{"formula": "orthorhombic Y₄Au₆SiGe", "sg": "Fmm2, orthorhombic", "xc": "PET-OMat-S (machine-learned potential)", "highest zone-centre vibration of the computed cell [cm⁻¹]": 319.7}
{"formula": "Mg2AgGaSeS3", "sg": "Cm", "xc": "GGA-PBEsol", "highest zone-centre vibration of the computed cell [cm⁻¹]": 352.2, "median energy of the optical transitions [eV]": 5.916, "energy of mixing from Mg2AgGaS4 and Mg2AgGaSe4 in the I-42m structure [meV/atom]": 3.396}